First-principles data

We ran DFT-PBEsol on RbLiCd2Bi2 in P-3m1 and found that its formation energy per atom is -0.30 eV per atom.
We ran r²SCAN+rVV10 on La6Ge2I5Br2 in C2/m and found that its formation energy per atom is -1.61 eV per atom.
When Ir4SnSi2 in I4/mcm is calculated with DFT-r2SCAN, the formation energy per atom is -0.31 eV per atom.
We ran DFT-PBEsol on La6YTh in Fm-3m and found that its formation energy per atom is 0.03 eV per atom.
When LiAu3O2 in Ibam is calculated with DFT-HSE06, the formation energy per atom is -0.37 eV per atom.
We ran DFT-r2SCAN on calcium phosphorofluoridate in C2/m and found that its formation energy per atom is -3.07 eV per atom.
We ran DFT-r2SCAN on NaHfRuH6 in I-4 and found that its formation energy per atom is -0.29 eV per atom.
We ran DFT-HSE06 on RaPb2F6 in I4/mmm and found that its formation energy per atom is -2.89 eV per atom.